DFT results

We ran r2SCAN+D3(BJ) on a two-dimensional crystal of Nb1 Se8 Zr3 in R-3m, rhombohedral (number of layers: 2) and found that its average nearest-neighbour interatomic distance is 2.644 angstrom, its vertical height h between the lowest and highest atoms is 9.579 angstrom and its average interlayer spacing is 6.357 angstrom.
When a (110) film of In2Te (about 12 Å thick, with Au for the outermost In) is calculated with DFT (PBEsol), the average nearest-neighbour interatomic distance is 2.858 angstrom, the vertical height h between the lowest and highest atoms is 10.68 angstrom and the nearest-neighbour separation between a substitutional atom and the host film is 2.653 angstrom.
When a film with its surfaces parallel to the (111) planes of Al3 Ti1 (approximately 11 Å thick, with Ir on the outermost Al sites) is calculated with DFT (PBEsol), the average nearest-neighbour interatomic distance is 2.604 angstrom, the vertical height h between the lowest and highest atoms is 9.244 angstrom and the nearest-neighbour separation between a substitutional atom and the host film is 2.523 angstrom.
When the (10-10) beta-Po surface (t_film = 9.6 Å) is calculated with DFT (PBEsol), the average nearest-neighbour interatomic distance is 3.169 angstrom, the separation of the film's two opposite outermost atomic planes is 7.899 angstrom and the minimum interatomic distance is 3.132 angstrom.
We ran HSE06 hybrid DFT on the (110) Bi1 Na2 Rb1 surface in Fm-3m, cubic (t_film = 14.1 Å) and found that its average nearest-neighbour interatomic distance is 3.357 angstrom, its separation of the film's two opposite outermost atomic planes is 12.21 angstrom and its minimum interatomic distance is 3.220 angstrom.
We ran r2SCAN meta-GGA on the (100) Pd2 Sn2 Y1 surface in P4/nmm, tetragonal (t_film = 8.8 Å) and found that its average nearest-neighbour interatomic distance is 2.735 angstrom, its separation of the film's two opposite outermost atomic planes is 7.611 angstrom and its minimum interatomic distance is 2.655 angstrom.
When the (100) surface of TlNiO3 in Pnma (5.3 Å film) is calculated with r2SCAN meta-GGA, the average nearest-neighbour interatomic distance is 1.929 angstrom, the separation of the film's two opposite outermost atomic planes is 4.508 angstrom and the minimum interatomic distance is 1.819 angstrom.
We ran r2SCAN meta-GGA on the (10-10) Ga3 Ni1 Sn2 Y3 surface in P-62m, hexagonal (t_film = 12.4 Å) and found that its average nearest-neighbour interatomic distance is 2.713 angstrom, its separation of the film's two opposite outermost atomic planes is 10.66 angstrom and its minimum interatomic distance is 2.553 angstrom.
We ran r2SCAN meta-GGA on the (101) surface of Zr6C2N in P42/mnm (9.5 Å film) and found that its average nearest-neighbour interatomic distance is 2.208 angstrom, its separation of the film's two opposite outermost atomic planes is 7.979 angstrom and its minimum interatomic distance is 2.125 angstrom.
When the (100) surface of Pd2Ni in I4/mmm (4.1 Å film) is calculated with r2SCAN meta-GGA, the average nearest-neighbour interatomic distance is 2.454 angstrom, the separation of the film's two opposite outermost atomic planes is 2.758 angstrom and the minimum interatomic distance is 2.224 angstrom.
When a two-dimensional crystal of Mo2 S1 Se2 Te1 in C2/m, monoclinic (number of layers: 2) is calculated with HSE06+D3, the average nearest-neighbour interatomic distance is 2.479 angstrom, the vertical height h between the lowest and highest atoms is 10.45 angstrom and the average interlayer spacing is 6.979 angstrom.
We ran r2SCAN meta-GGA on the (0001) surface of NbMo3 in R-3m (5.5 Å film) and found that its average nearest-neighbour interatomic distance is 2.547 angstrom, its separation of the film's two opposite outermost atomic planes is 4.333 angstrom and its minimum interatomic distance is 2.474 angstrom.
We ran r2SCAN meta-GGA on the (110) Ca1 In4 Ni1 surface in Cmcm, orthorhombic (t_film = 12.7 Å) and found that its average nearest-neighbour interatomic distance is 2.753 angstrom, its separation of the film's two opposite outermost atomic planes is 11.94 angstrom and its minimum interatomic distance is 2.548 angstrom.
We ran r2SCAN meta-GGA on the (010) surface of ScMoB2 in Amm2 (6.5 Å film) and found that its average nearest-neighbour interatomic distance is 2.033 angstrom, its separation of the film's two opposite outermost atomic planes is 4.981 angstrom and its minimum interatomic distance is 1.721 angstrom.
We ran r2SCAN meta-GGA on the (110) surface of Ca3ZrPd4 in P4/mmm (4.8 Å film) and found that its average nearest-neighbour interatomic distance is 2.742 angstrom, its separation of the film's two opposite outermost atomic planes is 2.918 angstrom and its minimum interatomic distance is 2.576 angstrom.
When the (11-20) As2 Hf4 P1 Sb1 surface in P-6m2, hexagonal (t_film = 3.8 Å) is calculated with r2SCAN meta-GGA, the average nearest-neighbour interatomic distance is 2.619 angstrom, the separation of the film's two opposite outermost atomic planes is 3.367 angstrom and the minimum interatomic distance is 2.528 angstrom.
We ran r2SCAN meta-GGA on the (11-20) C1 N1 Ta2 surface in P-6m2, hexagonal (t_film = 4.5 Å) and found that its average nearest-neighbour interatomic distance is 2.100 angstrom, its separation of the film's two opposite outermost atomic planes is 2.767 angstrom and its minimum interatomic distance is 2.039 angstrom.
We ran HSE06 hybrid DFT on the (010) As1 Fr1 Li2 surface in Pmmn, orthorhombic (t_film = 17.6 Å) and found that its average nearest-neighbour interatomic distance is 2.810 angstrom, its separation of the film's two opposite outermost atomic planes is 16.46 angstrom and its minimum interatomic distance is 2.510 angstrom.
We ran r2SCAN meta-GGA on the (11-20) Ag2 Pd1 Sn1 surface in P-6m2, hexagonal (t_film = 4.5 Å) and found that its average nearest-neighbour interatomic distance is 2.755 angstrom, its separation of the film's two opposite outermost atomic planes is 3.420 angstrom and its minimum interatomic distance is 2.558 angstrom.
We ran r2SCAN meta-GGA on the (010) Ba2 Ca1 In2 Sb4 surface in C2/m, monoclinic (t_film = 5.1 Å) and found that its average nearest-neighbour interatomic distance is 3.043 angstrom, its separation of the film's two opposite outermost atomic planes is 2.871 angstrom and its minimum interatomic distance is 2.801 angstrom.
We ran r2SCAN meta-GGA on the (110) half-Heusler NbCoGe surface (t_film = 10.0 Å) and found that its average nearest-neighbour interatomic distance is 2.380 angstrom, its separation of the film's two opposite outermost atomic planes is 8.064 angstrom and its minimum interatomic distance is 2.329 angstrom.
When the (001) surface of Hf3Zr2Ti2N7 in C2/m (13.9 Å film) is calculated with r2SCAN meta-GGA, the average nearest-neighbour interatomic distance is 2.145 angstrom, the separation of the film's two opposite outermost atomic planes is 12.89 angstrom and the minimum interatomic distance is 2.085 angstrom.
We ran DFT (PBEsol) on a film with its surfaces parallel to the (100) planes of Ba2 Se4 Ti1 (about 7 Å thick, orientation given in the ordered crystal's axes, with tellurium in place of the outermost selenium) and found that its average nearest-neighbour interatomic distance is 2.740 angstrom, its vertical height h between the lowest and highest atoms is 6.605 angstrom and its nearest-neighbour separation between a substitutional atom and the host film is 2.622 angstrom.
We ran r2SCAN meta-GGA on the (110) Al5 Rh4 Ta1 surface in P4/mmm, tetragonal (t_film = 6.2 Å) and found that its average nearest-neighbour interatomic distance is 2.551 angstrom, its separation of the film's two opposite outermost atomic planes is 4.307 angstrom and its minimum interatomic distance is 2.472 angstrom.
We ran DFT (PBEsol) on a film with its surfaces parallel to the (010) planes of Ag1 Ca6 Pt5 (approx. thickness: 7 Å, orientation: {110} (parent cubic basis), substitution: Mg for outermost Ca) and found that its average nearest-neighbour interatomic distance is 2.804 angstrom, its vertical height h between the lowest and highest atoms is 4.509 angstrom and its nearest-neighbour separation between a substitutional atom and the host film is 2.802 angstrom.
We ran r2SCAN meta-GGA on the (101) Ge3 Mo1 Nb4 surface in I4/mcm, tetragonal (t_film = 4.5 Å) and found that its average nearest-neighbour interatomic distance is 2.603 angstrom, its separation of the film's two opposite outermost atomic planes is 3.387 angstrom and its minimum interatomic distance is 2.449 angstrom.
When the (0001) Ag2 Au2 Mg3 surface in R-3m, rhombohedral (t_film = 13.4 Å) is calculated with r2SCAN meta-GGA, the average nearest-neighbour interatomic distance is 2.732 angstrom, the separation of the film's two opposite outermost atomic planes is 11.99 angstrom and the minimum interatomic distance is 2.684 angstrom.
When the (100) surface of Cu2InGaSe2Te2 in C2 (5.9 Å film) is calculated with HSE06 hybrid DFT, the average nearest-neighbour interatomic distance is 2.467 angstrom, the separation of the film's two opposite outermost atomic planes is 5.549 angstrom and the minimum interatomic distance is 2.307 angstrom.
When the (110) Cu2 Ga1 Y2 surface in Cmmm, orthorhombic (t_film = 3.9 Å) is calculated with r2SCAN meta-GGA, the average nearest-neighbour interatomic distance is 2.674 angstrom, the separation of the film's two opposite outermost atomic planes is 2.216 angstrom and the minimum interatomic distance is 2.626 angstrom.
When the (010) Ga1 La2 Pt1 surface in P21/m, monoclinic (t_film = 10.8 Å) is calculated with r2SCAN meta-GGA, the average nearest-neighbour interatomic distance is 2.852 angstrom, the separation of the film's two opposite outermost atomic planes is 8.770 angstrom and the minimum interatomic distance is 2.632 angstrom.
When the (110) Ag1 Al5 Ni4 surface in P4/mmm, tetragonal (t_film = 8.1 Å) is calculated with r2SCAN meta-GGA, the average nearest-neighbour interatomic distance is 2.460 angstrom, the separation of the film's two opposite outermost atomic planes is 6.272 angstrom and the minimum interatomic distance is 2.367 angstrom.
We ran r2SCAN meta-GGA on the (100) Mo1 Ni1 Si1 surface in Pnma, orthorhombic (t_film = 6.0 Å) and found that its average nearest-neighbour interatomic distance is 2.348 angstrom, its separation of the film's two opposite outermost atomic planes is 5.646 angstrom and its minimum interatomic distance is 2.213 angstrom.